At the r2SCAN with a full core hole level, an O atom (neighbours Ga at 1.85 Å (which has 4 O), Zn at 1.97 Å (5 O), In at 2.12 Å (5 O)) in InGaZnO4 (amorphous) (quenched, defect-free, sample ID 3, 1 eV broadening applied, energy calibrant: measured ZnO peak) (remark: not checked against measurements; a learned potential made the glass) shows a X-ray absorption cross-section σ at O K-edge peak 1 of 3 of 1.16 Mb, an O K-edge absorption cross section at the 2nd of 3 peaks of 0.63 Mb and an O K-edge absorption cross section at the 3rd of 3 peaks of 0.48 Mb.